GLLB-SC gives InAlSeTe in P3m1 (+1.6% biaxial strain in the (0001) plane, other dimensions held) a calculated E_gap of 1.2 eV.